Computed values

Calculations on scission of surface-bound CHCO into surface-bound CH and CO on Mo(110) with rev-vdW-DF2 (remark: this method missed its lab check) yield an activation barrier relative to the adsorbed reactant of 0.77 eV. Calculations on the reaction cyclo[CCH(O)CHCHCH]* → cyclo[CCCH(O)CHCH]* + H* on Ru(10-15) with optB88-vdW//rev-vdW-DF2 (remark: the same calculation in rev-vdW-DF2 missed its lab check) yield an activation barrier relative to the adsorbed reactant of 0.62 eV. With RPBE//rev-vdW-DF2, we obtain for the reaction Rh(acac)(CO)2* → Rh(CH3C(O)CHC(CH2)O)(CO)2* + H* on Rh(111) precovered with 1.3 acac per nm² (1.57 nm² cell, acac: acetylacetonate) an activation barrier relative to the adsorbed reactant of 0.63 eV, a transition-state energy relative to the gas-phase reactant of 0.41 eV and a ΔETS relative to the clean surface (gas-phase reference for both) of 0.66 eV.